Calculations on LaPt3 [Pm-3m] with r2SCAN yield an energy of formation of -0.88 eV per atom.
With r2SCAN+rVV10, we obtain for Fddd InOF(011) covered by P6_422 TaSi2(10-10) (remark: this method failed a lab check: work of separation) a work of separation of 2.00 J/m².